DFT results

At the r²SCAN level, an O vacancy with 2 N in place of 2 O beside it near the interface of orthorhombic Hf0.5Zr0.5O2(100) on amorphous Al2O3 (0.7 Å into the amorphous Al2O3 from interface 1) (remark: one site in one model; one charge is only metastable; the glass itself may hold the carrier; the same calculation in HSE06 missed its lab check) shows a defect charge transition energy (0/-1) above the valence band edge of orthorhombic Hf0.5Zr0.5O2 of 4.60 eV and a defect charge transition energy (-1/-2) above the valence band edge of orthorhombic Hf0.5Zr0.5O2 of 4.80 eV.
According to HISS, the Zr_Si substitutional defect near the interface of Hf0.5Zr0.5O2(100) in its orthorhombic phase on amorphous SiO2 (1.1 Å into the amorphous SiO2 from interface 1, at a site bonded to 4 O) (remark: one site in one model; involves a charge at which the stack's own anions bond to each other; the same calculation in HSE06 missed its lab check) has a defect charge transition energy (+2/0) above the valence band edge of orthorhombic Hf0.5Zr0.5O2 of 1.85 eV.